| formula | system | functional | remark | lower limit of log10 of the uptake rate on oxidised Mo over that on SiO2 at 150 °C | upper estimate of the log10 relative uptake rate, surface-oxidized Mo versus SiO2, at 150 °C |
|---|---|---|---|---|---|
| amorphous MoO3 (a proxy for native Mo oxide) versus amorphous SiO2 at OH coverages of 4.1 and 4.1 nm⁻² respectively | initial uptake of HfCl4 after the inhibitor acetic acid (100 Pa; a full layer wherever it stays), partial pressure of the precursor: 10 Pa | transition-state theory on optB88-vdW//r²SCAN+rVV10 (no better than guessing on published processes) | r2SCAN+rVV10 missed its lab check on sticking probabilities; first steps on ideal surfaces, not a film's selectivity; one patch of a glass that a learned potential made; the limits are for a further step that takes 1 s or no time; the slab has a lower form; this approach missed its lab check on selectivity; uptake on SiO2 may be too low; uptake on oxidised Mo is rough | -5.0 | 2.3 |